Calculated properties

Task: estimate the r2SCAN+D3(BJ) result for the (010) face of Mg2La3In4 intermetallic (C2/m, No. 12) (d_slab = 9.9 Å).
Answer: vacuum work function 3.46 eV

Q: What does GGA-PBEsol give for the (010) surface of CoAl2Si2 (C2/m) (5.5 Å film)?
A: The vacuum work function is 4.79 eV.

Task: estimate the r2SCAN+SOC result for the (100) face of Pt8Ge (platinum germanide) (I4/mmm, No. 139) (d_slab = 12.4 Å).
Answer: vacuum work function 5.12 eV

Task: estimate the GGA-PBEsol result for the (110) face of La5Ag3 intermetallic (P4/mmm, No. 123) (d_slab = 8.0 Å).
Answer: vacuum work function 2.90 eV

Task: estimate the r²SCAN result for the (010) face of MgAu3Zn4 intermetallic (C2/m, No. 12) (d_slab = 5.5 Å).
Answer: vacuum work function 4.29 eV

Task: estimate the HSE result for the (010) face of TaNb2 intermetallic (Cmmm, No. 65) (d_slab = 20.8 Å).
Answer: vacuum work function 4.77 eV

Q: What does HSE give for the (100) face of KMnTe2 (potassium manganese telluride) (I-4m2, No. 119) (d_slab = 4.3 Å)?
A: The vacuum work function is 4.83 eV.

Task: estimate the DFT-LDA result for a sheet of Zr4Se3Te5 (Pm) (2 layers).
Answer: vacuum work function 5.16 eV